Calculated properties

crystal; symmetry; system; theory; remark; result
amorphous Al2O3 with 7.2 OH per nm²; -; "reaction MoCl5 → MoCl4* + Cl* at a full inhibitor layer of pivalic acid (bound by tBuCOOH + OH* → C5H9O2* + H2O; 3.6 per nm²), less one molecule per cell,, 1.11 nm² cell, gas at 10 Pa"; transition-state theory on rev-vdW-DF2//r²SCAN+rVV10; "not checked against measurements; a surface atom is drawn up, over an unknown barrier; from a constrained structure, not a true saddle; in the adsorbed product the ligand only bridges to the surface; one patch of a glass that a learned potential made; other bonds change too; the constraint may raise the top; the slab has a lower form; with estimated vibrations"; "log10(net TOF / s⁻¹) at 250 °C, without competing reactions -4.2; log10(net TOF / s⁻¹) at 400 °C, without competing reactions -3.8; log10(net TOF / s⁻¹) at 550 °C, without competing reactions -3.8"
quartz (SiO2); #154; carbon substituting for silicon, charge +1, spin 1/2, about C1 symmetry, nucleus: Si with 4 O at 1.61 to 1.62 Å, 4.15 Å from the atom with the most spin; HSE06 hybrid DFT; the isotropic part lacks core polarization; "isotropic HFCC of ²⁹Si -0.81 MHz; ²⁹Si anisotropic hyperfine parameter b (with A∥ = a + 2b) -0.35 MHz"